DFT results

* InGaZnO4 (amorphous), O atom (neighbours Zn at 1.92 Å (which has 4 O), Ga at 1.94 Å (4 O), Zn at 1.96 Å (4 O); 2.64 Å from the defect) at an O vacancy holding one H (charge -1; as H on metal; the missing O was bonded to 2 Ga and 1 Zn; nearest metals Ga at 1.9 Å, Zn at 2.1 Å, Ga at 2.7 Å, Ga at 3.1 Å and Zn at 3.4 Å): r²SCAN (remark: not checked against measurements; a learned potential made the glass; it may ionize in a larger cell; metals trap two of the electrons, and in HSE06 such forms are almost never as stable as charge +1; without the cell's charged background, about 0.2 eV higher per unit of positive charge; with the core hole its sign may differ) O 1s XPS binding energy shift (initial-state approximation) referenced to the mean of all O sites in the defect-free film -0.56 eV, initial-state contribution to the O 1s binding energy shift, referenced to the same atom with no defect present -1.26 eV
* a-InZnO (In:Zn = 1:3), O atom (bonded to 2 In and 2 Zn; 3.79 Å from the defect) at interstitial H (charge +1; as a hydroxyl; nearest metals Zn at 2.2 Å, Zn at 2.3 Å, In at 2.7 Å, In at 2.8 Å and Zn at 2.9 Å): r²SCAN (remark: not checked against measurements; a learned potential made the glass; without the cell's charged background, about 0.2 eV higher per unit of positive charge; with the core hole its sign may differ) O 1s XPS binding energy shift (initial-state approximation) referenced to the mean of all O sites in the defect-free film 0.14 eV, initial-state contribution to the O 1s binding energy shift, referenced to the same atom with no defect present 0.08 eV
* amorphous 2:2:1 indium-gallium-zinc oxide, O atom (bonded to 1 In, 2 Ga and 1 Zn; 3.06 Å from the defect) at interstitial H (charge -1; as a hydroxyl; nearest metals Zn at 2.3 Å, Zn at 2.4 Å, Ga at 2.7 Å, Zn at 2.7 Å and Ga at 2.7 Å): r²SCAN (remark: not checked against measurements; a learned potential made the glass; the structure isn't a minimum in HSE06; metals trap two of the electrons, and in HSE06 such forms are almost never as stable as charge +1; without the cell's charged background, about 0.2 eV higher per unit of positive charge; with the core hole its sign may differ) O 1s XPS binding energy shift (initial-state approximation) referenced to the mean of all O sites in the defect-free film -0.18 eV, initial-state contribution to the O 1s binding energy shift, referenced to the same atom with no defect present -0.21 eV
* amorphous 1:3:2 indium-gallium-zinc oxide, O atom (bonded to 2 Ga and 1 Zn; 2.48 Å from the defect) at an O vacancy holding one H (charge -1; as H on metal; the missing O was bonded to 1 In and 3 Ga; nearest metals Ga at 1.8 Å, Ga at 2.2 Å, In at 2.2 Å, Ga at 2.4 Å and Ga at 3.0 Å): r²SCAN (remark: not checked against measurements; a learned potential made the glass; metals trap two of the electrons, and in HSE06 such forms are almost never as stable as charge +1; includes a lasting rearrangement of the glass; without the cell's charged background, about 0.2 eV higher per unit of positive charge; with the core hole its sign may differ) O 1s XPS binding energy shift (initial-state approximation) referenced to the mean of all O sites in the defect-free film 0.00 eV, initial-state contribution to the O 1s binding energy shift, referenced to the same atom with no defect present 0.12 eV
* amorphous In-Ga oxide (In:Ga = 1:1), O atom (bonded to 2 In and 2 Ga; 2.82 Å from the defect) at an O vacancy holding one H (charge +1; as H on metal; the missing O was bonded to 3 In; nearest metals In at 2.0 Å, In at 2.2 Å, In at 2.5 Å, Ga at 3.4 Å and In at 3.4 Å): r²SCAN (remark: not checked against measurements; a learned potential made the glass; without the cell's charged background, about 0.2 eV higher per unit of positive charge; with the core hole its sign may differ) O 1s XPS binding energy shift (initial-state approximation) referenced to the mean of all O sites in the defect-free film 0.98 eV, initial-state contribution to the O 1s binding energy shift, referenced to the same atom with no defect present 0.22 eV
* amorphous 4:1:1 indium-gallium-zinc oxide, O atom (bonded to 2 In and 1 Ga; 3.80 Å from the defect) at interstitial H (charge +1; as a hydroxyl; nearest metals Ga at 2.4 Å, In at 2.7 Å, In at 2.7 Å, Ga at 2.9 Å and Ga at 3.1 Å): r²SCAN (remark: not checked against measurements; a learned potential made the glass; without the cell's charged background, about 0.2 eV higher per unit of positive charge; with the core hole its sign may differ) O 1s XPS binding energy shift (initial-state approximation) referenced to the mean of all O sites in the defect-free film 0.38 eV, initial-state contribution to the O 1s binding energy shift, referenced to the same atom with no defect present 0.27 eV
* amorphous In-Zn oxide (In:Zn = 1:1), O atom (bonded to 4 In; 3.01 Å from the defect) at an O vacancy holding one H (charge -1; as H on metal; the missing O was bonded to 3 In and 1 Zn; nearest metals In at 1.7 Å, In at 2.3 Å, In at 2.5 Å, In at 2.5 Å and Zn at 3.5 Å): r²SCAN (remark: not checked against measurements; a learned potential made the glass; it may ionize in a larger cell; metals trap two of the electrons, and in HSE06 such forms are almost never as stable as charge +1; without the cell's charged background, about 0.2 eV higher per unit of positive charge; with the core hole its sign may differ) O 1s XPS binding energy shift (initial-state approximation) referenced to the mean of all O sites in the defect-free film 0.29 eV, initial-state contribution to the O 1s binding energy shift, referenced to the same atom with no defect present -0.05 eV
* amorphous 2:1:2 indium-gallium-zinc oxide, O atom (bonded to 1 In and 2 Zn; 3.13 Å from the defect) at interstitial H (charge +1; as a hydroxyl; nearest metals In at 2.5 Å, Zn at 2.7 Å, In at 2.8 Å, Ga at 2.9 Å and In at 3.1 Å): r²SCAN (remark: not checked against measurements; a learned potential made the glass; without the cell's charged background, about 0.2 eV higher per unit of positive charge; with the core hole its sign may differ) O 1s XPS binding energy shift (initial-state approximation) referenced to the mean of all O sites in the defect-free film 0.02 eV, initial-state contribution to the O 1s binding energy shift, referenced to the same atom with no defect present 0.16 eV
* amorphous 10:1:1 indium-gallium-zinc oxide, O atom (bonded to 4 In; 3.41 Å from the defect) at interstitial H (charge -1; as a hydroxyl; nearest metals Zn at 2.5 Å, In at 2.6 Å, In at 2.6 Å, In at 3.0 Å and In at 3.3 Å): r²SCAN (remark: not checked against measurements; a learned potential made the glass; it may ionize in a larger cell; metals trap two of the electrons, and in HSE06 such forms are almost never as stable as charge +1; without the cell's charged background, about 0.2 eV higher per unit of positive charge; with the core hole its sign may differ) O 1s XPS binding energy shift (initial-state approximation) referenced to the mean of all O sites in the defect-free film 0.43 eV, initial-state contribution to the O 1s binding energy shift, referenced to the same atom with no defect present 0.18 eV
* amorphous 2:1:1 indium-gallium-zinc oxide, O atom (bonded to 1 In, 1 Ga and 1 Zn; 2.79 Å from the defect) at an O vacancy holding one H (charge -1; as H on metal; the missing O was bonded to 2 In and 1 Ga; nearest metals Ga at 1.5 Å, In at 1.7 Å, In at 2.3 Å, Ga at 3.8 Å and In at 3.9 Å): r²SCAN (remark: not checked against measurements; a learned potential made the glass; metals trap two of the electrons, and in HSE06 such forms are almost never as stable as charge +1; without the cell's charged background, about 0.2 eV higher per unit of positive charge; with the core hole its sign may differ) O 1s XPS binding energy shift (initial-state approximation) referenced to the mean of all O sites in the defect-free film -0.14 eV, initial-state contribution to the O 1s binding energy shift, referenced to the same atom with no defect present -0.04 eV
* amorphous 3:1:1 indium-gallium-zinc oxide, O atom (bonded to 3 In and 1 Ga; 3.89 Å from the defect) at an O vacancy holding two H (charge 0; as two H on metals; the missing O was bonded to 2 In and 2 Zn; nearest metals Zn at 1.9 Å, In at 2.2 Å, Zn at 2.5 Å, In at 2.5 Å and Zn at 3.0 Å): r²SCAN (remark: not checked against measurements; a learned potential made the glass; with the core hole its sign may differ) O 1s XPS binding energy shift (initial-state approximation) referenced to the mean of all O sites in the defect-free film 0.49 eV, initial-state contribution to the O 1s binding energy shift, referenced to the same atom with no defect present 0.08 eV
* a-InZnO (In:Zn = 5:1), O atom (bonded to 3 In and 1 Zn; 3.11 Å from the defect) at an O vacancy (charge +2; the missing O was bonded to 4 In; nearest metals In at 2.1 Å, In at 2.2 Å, In at 2.4 Å, In at 2.8 Å and In at 3.6 Å): r²SCAN (remark: not checked against measurements; a learned potential made the glass; without the cell's charged background, about 0.2 eV higher per unit of positive charge; with the core hole its sign may differ) O 1s XPS binding energy shift (initial-state approximation) referenced to the mean of all O sites in the defect-free film 0.17 eV, initial-state contribution to the O 1s binding energy shift, referenced to the same atom with no defect present 0.00 eV
* amorphous In-Ga-Zn oxide (In:Ga:Zn = 5:1:3), O atom (bonded to 1 In and 3 Zn; 3.35 Å from the defect) at interstitial H (charge +1; as a hydroxyl; nearest metals Zn at 2.6 Å, In at 2.8 Å, Zn at 2.8 Å, In at 2.9 Å and Ga at 3.0 Å): r²SCAN (remark: not checked against measurements; a learned potential made the glass; includes a lasting rearrangement of the glass; without the cell's charged background, about 0.2 eV higher per unit of positive charge; with the core hole its sign may differ) O 1s XPS binding energy shift (initial-state approximation) referenced to the mean of all O sites in the defect-free film 0.02 eV, initial-state contribution to the O 1s binding energy shift, referenced to the same atom with no defect present 0.05 eV
* amorphous 5:1:6 indium-gallium-zinc oxide, O atom (bonded to 2 In and 2 Zn; 3.21 Å from the defect) at interstitial H (charge +1; as a hydroxyl; nearest metals Zn at 2.6 Å, Ga at 2.7 Å, Zn at 2.8 Å, Zn at 2.8 Å and In at 2.9 Å): r²SCAN (remark: not checked against measurements; a learned potential made the glass; without the cell's charged background, about 0.2 eV higher per unit of positive charge; with the core hole its sign may differ) O 1s XPS binding energy shift (initial-state approximation) referenced to the mean of all O sites in the defect-free film 0.31 eV, initial-state contribution to the O 1s binding energy shift, referenced to the same atom with no defect present 0.03 eV
* amorphous In-Zn oxide (In:Zn = 1:2), O atom (bonded to 3 Zn; 2.81 Å from the defect) at an O vacancy holding two H (charge 0; as two H on metals; the missing O was bonded to 4 In; nearest metals In at 2.3 Å, In at 2.6 Å, In at 2.6 Å, In at 2.8 Å and Zn at 3.0 Å): r²SCAN (remark: not checked against measurements; a learned potential made the glass; with the core hole its sign may differ) O 1s XPS binding energy shift (initial-state approximation) referenced to the mean of all O sites in the defect-free film -0.79 eV, initial-state contribution to the O 1s binding energy shift, referenced to the same atom with no defect present -0.20 eV
* amorphous 1:1:2 indium-gallium-zinc oxide, O atom (bonded to 1 In, 1 Ga and 2 Zn; 2.57 Å from the defect) at an O vacancy holding one H (charge -1; as H on metal; the missing O was bonded to 1 In, 1 Ga and 2 Zn; nearest metals Zn at 1.9 Å, Zn at 1.9 Å, In at 2.5 Å, Ga at 2.9 Å and In at 3.4 Å): r²SCAN (remark: not checked against measurements; a learned potential made the glass; it may ionize in a larger cell; metals trap two of the electrons, and in HSE06 such forms are almost never as stable as charge +1; includes a lasting rearrangement of the glass; without the cell's charged background, about 0.2 eV higher per unit of positive charge; with the core hole its sign may differ) O 1s XPS binding energy shift (initial-state approximation) referenced to the mean of all O sites in the defect-free film 0.08 eV, initial-state contribution to the O 1s binding energy shift, referenced to the same atom with no defect present 0.33 eV